First-principles data

DD-PBE0 on HSE06 geometries predicts that a complex of Sn replacing Si and As replacing Si in quartz (SiO$_{2}$) (No. 154) (charge state 0, total spin 1/2, approximate point group C1) (remark: this charge is never the stable one) has a total arsenic spin population of 0.45 electrons, a total oxygen spin population of 0.54 electrons, a total silicon spin population of 0.02 electrons and a total tin spin population of 0.00 electrons.
r2SCAN-D4/SMD//B3LYP-D4 gives B–O scission by aqueous F⁻ in borosilicate glass modeled as the B(OH)$_{2}$–OSi(OH)$_{3}$ cluster (no additional explicit waters, 1 M etchant, associative pathway) (remark: this method missed its lab check; with so few waters the separated reactants lie too high, so the etchant seems too reactive) a complexation free energy at 25 °C (reactant complex minus separated reactants) of -74.1 kJ/mol, an activation free energy from the separated reactants to the first transition state (B–F bond formation) at 25 °C of -37.9 kJ/mol, a Gibbs free energy change for forming the intermediate adduct from the separated reactants at 25 °C of -74.9 kJ/mol, a ΔG of TS2 vs. separated reactants (B–O cleavage, 25 °C) of 5.3 kJ/mol and a ΔG(separated reactants → product complex) at 25 °C of -43.8 kJ/mol.
ωB97X-D3(BJ) gives the reactant complex of the gas-phase silylation Ru(Me-amd)2(CO)2 + SiH2Cl2 → Ru(Me-amd)(SiHCl2)(CO)2 + HMe-amd (singlet; HMe-amd: N,N'-dimethylacetamidine, Me-amd: N,N'-dimethylacetamidinate) a ΔS(298 K, 1 bar) relative to separated reactants of -196.7 J/(mol K), a d(N–Si) of the additional bond between the reactants of 2.25 Å, a Mayer bond order for the additional inter-reactant N-Si bond of 0.35 and a Σq_Hirshfeld (atoms of reactant 1) of 0.25 e.
r2SCAN+rVV10 predicts that rutile-structured TiO$_{2}$ with 1 magnesium substituted for titanium and 1 missing oxygen atom per 8 formula units (most energetically favorable configuration examined, (101) film epitaxially constrained to the RuO$_{2}$ lattice, symmetry P1, ideal rutile parent-cell axes) (remark: not checked against measurements; for one orientation of the dopants; the film keeps a shear from its dopants' order) has an a-axis lattice constant of 4.611 Å, a unit-cell dimension b of 4.466 Å and a lattice parameter c of 2.997 Å.
HSE06 on r2SCAN geometries gives Ti on Al's site at the threading mixed (a+c) dislocation in AlN (P63mc) (Burgers vector 1/3⟨11-23⟩, line along [0001], glide plane (1-100), lowest core structure found, one defect per 10.0 Å of line) (remark: the same calculation in r2SCAN missed its lab check in Si; may not be converged with the cell's size) a dislocation binding energy for a Fermi level 1.35 eV above the valence band maximum, positive if attractive of 1.00 eV and a dislocation binding energy for a Fermi level 4.15 eV above the valence band maximum, positive if attractive of 2.10 eV.
PBEsol ΔSCF on HSE06 geometries predicts that an O atom (bonded to 1 Zn at 2.06 Å and 3 In at 2.12 to 2.18 Å; 5.3 Å from the defect's centre; 4.7 Å into the amorphous InGaZnO4 from the other interface) at an O vacancy (charge +2; 6.3 Å into the amorphous InGaZnO4 from the interface) in a stack of HfO$_{2}$ on InGaZnO$_{4}$ (both amorphous) (remark: atoms' shifts narrowly missed their lab check; one small model of the interface; includes a wider rearrangement of the stack; atoms move off their sites) has an O 1s core-level shift (CLS) referenced to the same atom in the defect-free cell of 0.97 eV, an initial-state component of the O 1s CLS vs. the same atom in the defect-free cell of 1.04 eV and a ΔE$_{B}$^final(O 1s), screening term only, vs. the same atom without the defect of -0.07 eV.
r2SCAN-D4//ωB97X-D3(BJ) predicts that the gas-phase reaction AlH(CH$_{3}$)$_{2}$ + HBr → AlH(CH$_{3}$)Br + CH$_{4}$ has a ΔH$_{rxn}$ at 298 K of -171.8 kJ/mol.
transition-state theory on RPBE//r2SCAN+rVV10 predicts that the etch step (*N)(*O)2Si(OH) + H2O(g) + H2O(g) → (*O)2Si(OH)2 + *NH + H2O(g) (H2O breaking the Si-N back bond, with a second H2O as the proton's relay) on amorphous Si$_{2}$N$_{2}$O surface with 1.7 NH$_{2}$/nm², 3.4 OH/nm² and 3.4 NH/nm² (surface Si with pre-reaction bonds to O of 1.62, 1.63 and 1.63 Å and to N of 1.71 Å, of which the 1.71 Å one breaks, lateral cell area 1.18 nm²) (remark: r2SCAN+rVV10 missed its lab check on barriers; a higher saddle may lie on the way; a lower path may exist; its edge-sharing tetrahedra may be unusually reactive; one patch of a glass that a learned potential made; one site of one small amorphous model; the surface is metastable, as it has a lower form) has a log10 of the elementary-step rate constant in s⁻¹ from the adsorbed state at T = 25 °C of -19.2, a log10 of the elementary-step rate constant in s⁻¹ from the adsorbed state at T = 250 °C of -6.2 and a log10 of the elementary-step rate constant in s⁻¹ from the adsorbed state at T = 600 °C of 0.7.
ωB97M-V/C-PCM//B3LYP-D4 gives Si–O bond cleavage in SiF$_{3}$-OSi(OH)F$_{2}$ (a cluster model of SiO$_{2}$) by HF in aqueous solution (associative attack at 1 molar etchant, with 3 more water molecules included explicitly) (remark: this method missed its lab check) a ΔG(separated reactants → product complex) at 25 °C of 11.2 kJ/mol.
r2SCAN ΔSCF predicts that Pt replacing Ti in rutile TiO$_{2}$ (No. 136) (charge -2, atom: Ti with 6 O at 1.89 to 2.00 Å, 3.6 Å from the defect) (remark: such values missed their lab check, which had only other elements; the ground state's spin is unsure; less sure, as charge may have moved towards the hole) has a ΔE$_{B}$(Ti 2p) relative to the perfect crystal of -1.68 eV and a final-state contribution to the Ti 2p core-level shift relative to the perfect crystal of -1.12 eV.
r²SCAN predicts that a primary knock-on molybdenum atom in MoS$_{2}$ (2H polytype, bonded to 6 S, 150-atom supercell at 0 K, r2SCAN+rVV10 lattice, recoil along [-1 0.52 0.48 0.11], 36° off a bond direction, passing 0.9 Å from the Mo atom 3.0 Å ahead, single trajectory at 32.6 eV recoil) (remark: not checked against measurements) has a maximum potential energy along the trajectory relative to the perfect crystal of 24.27 eV.
r2SCAN on r2SCAN+rVV10 geometries gives a C atom (in C4O4W; bonded to O and W, and to 2 W of the surface) of the adsorbed product of the step W(CO)5* → W(CO)4* + CO* (earlier: W(CO)6 dissociates at its bond to CO) on bare W(110) (coverage 0.88 per nm²) (remark: the product may have lower forms) a ground-state Bader charge of C of -0.41 e, a C Bader charge (core-hole state, incl. hole charge) of -0.81 e and a Bader electrons gained by the adsorbate upon core-hole creation (overestimates the charge transfer) of 1.04.